{"formula": "H interstitial in amorphous InGaZnO4", "case": "168-atom supercell, sample 3", "xc": "DD-PBE0", "remark": "a learned potential made the glass; not checked against measurements", "transition level below conduction band (+1/-1, between each charge's most stable site, counting only the hydride at -1) [eV]": -0.53, "transition level below conduction band (+1/-1, between each charge's most stable site) [eV]": -0.12}